DFT results

At the DFT-HSE06 level, N incorporated on the As sublattice neighboring a Ga antisite on the As site (NAs–GaAs) in cubic GaAs (charge -1, spin 1/2, about C1 symmetry, nucleus: As with 4 Ga at 2.45 to 2.50 Å, 4.0 Å from the atom with the most spin) (remark: the isotropic part lacks core polarization; in a test radical the isotropic part was over 25% off the all-electron value) shows an isotropic ⁷⁵As hyperfine coupling a of 58.8 MHz and an axial ⁷⁵As hyperfine coupling b (A∥ = a + 2b) of 18.5 MHz.